{"formula": "anatase TiO₂", "sg": "I4₁/amd", "case": "Zn substituting for Ti, net spin moment: 2 μB for charge +2, 1 μB for charge +1", "xc": "DD-r2SCAN", "remark": "the same atoms are lower as another defect; such values missed their lab check", "effective phonon energy ħΩ in charge state +2, along the +2/+1 configuration coordinate [meV]": 40, "lattice relaxation energy in charge state +1, starting from the relaxed structure of charge state +2 [eV]": 1.46, "S_HR in charge state +1, from the geometry of charge state +2": 29, "effective phonon energy ħΩ in charge state +1, along the +2/+1 configuration coordinate [meV]": 47, "free-to-bound emission linewidth at 0 K (electron capture in charge state +2) [eV]": 0.65}